DFT results

tetragonal Rb₂(N₃)Br [P4/mbm, no. 127] was studied in r²SCAN+rVV10, where its formation energy equals -0.83 eV/atom.
phenacite-type Zn₂GeO₄ was studied in DFT-HSE06, where its electronic permittivity equals 3.04, its lowest optical vibration at Γ equals 68 cm⁻¹ and its highest vibration at Γ, with the longitudinal shift equals 824 cm⁻¹.
the trigonal Nd₂TeS₂(0001) surface [P3̄m1, no. 164] was studied in HSE06, as a correction to r²SCAN+rVV10 (remark: about 0.8 eV less on a face of like energy; 4f levels left out), where its ionisation energy by HSE06 equals 6.18 eV and its electron affinity by HSE06 at the most stable face equals 3.85 eV.
Within DFT-r2SCAN, the cubic In₂Ti₂O₇(331) surface [Fd3̄m, no. 227] is found to have a surface energy of 0.96 J/m2.
Within DFT-r2SCAN, triclinic Ag₂W₂O₇ [P1̄, no. 2] is found to have a formation energy of -1.75 eV/atom.
Within G0W0@r²SCAN, Ra2Ti3Ta4O18 [P21/c] (start: r²SCAN) is found to have a least direct gap by G0W0 from r2SCAN of 4.95 eV and an excess of the least direct gap over the band gap by G0W0 from r2SCAN of 0.06 eV.
the rhombohedral Tl₂ZrBr₆(0001) surface [R3̄, no. 148] was studied in r²SCAN+rVV10, where its semilocal electron affinity equals 4.05 eV and its semilocal ionisation energy equals 6.93 eV.
tetragonal TiVC [I4̄2d, no. 122] was studied in DFT-r2SCAN, where its density equals 5.11 g/cm³, its energy above competing phases equals 69 meV/atom, its cohesive energy equals 6.28 eV/atom and its states at Fermi level equals 0.44 per eV per atom.
Within DFT-r2SCAN, triclinic Ga₇Ta₈ReF₄₈ [P1, no. 1] is found to have a bulk modulus of 9 GPa.
cubic MgPtBi [F4̄3m, no. 216] was studied in DFT-r2SCAN, where its energy of the cheapest swap of two unlike atoms equals 1.33 eV.
orthorhombic Ba₃Pt₂Sb₃ [Cmcm, no. 63] was studied in DFT-r2SCAN, where its density equals 7.62 g/cm³, its energy above competing phases equals 28 meV/atom, its cohesive energy equals 4.24 eV/atom and its states at Fermi level equals 0.22 per eV per atom.
tetragonal NbAs [I4₁md, no. 109] was studied in DFT-PBEsol, where its formation energy equals -0.76 eV/atom.